Formula & System & Method & Remark & d$_{TS}$(O-H), breaking bond [Å] & Transition-state H–F distance for the bond being formed [Å] & Magnitude of the imaginary frequency at the transition state in the rigid-slab approximation [cm^-1] & net adsorbate charge at the transition state from Bader analysis [e] & Change in forward activation energy on including zero-point energy [eV] \\
\hline
reaction CH$_{3}$CH$_{2}$OH* + F* → CH$_{3}$CH$_{2}$O* + HF* on Mo(110) precovered with 10.7 F per nm² & slab area 1.12 × 10⁻¹⁴ cm² per cell & rev-vdW-DF2 & the layer has a lower arrangement that the search missed & 2.09 & 0.94 & 305 & -0.50 & -0.08 \\